amorphous multicomponent oxide with In, Ga and Zn cations in a mole ratio of 5:1:3, O atom (bonded to 4 In; 3.26 Å from the defect) at an O vacancy (charge +2; the missing O was bonded to 2 In, 1 Ga and 1 Zn; nearest metals In at 2.3 Å, In at 2.3 Å, Zn at 2.5 Å, Ga at 2.9 Å and In at 3.3 Å); r²SCAN (remark: such values missed their lab check; a learned potential made the glass; the structure isn't a minimum in HSE06; includes a lasting rearrangement of the glass); quadrupole coupling C_Q of ¹⁷O -2.70 MHz; field-gradient asymmetry η 0.60
amorphous phase of InGaZnO₄ (270 K/ps quench), O atom (bonded to 1 In and 2 Zn; 2.70 Å from the defect) at an O vacancy (charge 0; the missing O was bonded to 1 In, 1 Ga and 1 Zn; nearest metals Zn at 1.3 Å, Ga at 2.0 Å, In at 2.4 Å, Ga at 3.2 Å and Ga at 3.5 Å); r²SCAN (remark: such values missed their lab check; a learned potential made the glass); quadrupole coupling C_Q of ¹⁷O 4.34 MHz; field-gradient asymmetry η 0.60
a-InZnO (In:Zn = 1:2), O atom (bonded to 1 In and 3 Zn; 3.96 Å from the defect) at an O vacancy holding two H (charge +2; as one H on metal and a hydroxyl; the missing O was bonded to 2 In and 2 Zn; nearest metals Zn at 1.9 Å, In at 2.0 Å, In at 2.3 Å, Zn at 3.0 Å and Zn at 3.5 Å); HSE06 on r²SCAN geometries (remark: such values missed their lab check; a learned potential made the glass; the sign means little, as η is near 1); quadrupole coupling C_Q of ¹⁷O 1.98 MHz
amorphous multicomponent oxide with In, Ga and Zn cations in a mole ratio of 1:2:1, O atom (bonded to 1 In and 3 Zn; 2.80 Å from the defect) at interstitial H (charge +1; as a hydroxyl; nearest metals Ga at 2.4 Å, Ga at 2.4 Å, Zn at 2.4 Å, Ga at 2.7 Å and Zn at 2.9 Å); r²SCAN (remark: such values missed their lab check; a learned potential made the glass); quadrupole coupling C_Q of ¹⁷O 1.36 MHz; field-gradient asymmetry η 0.19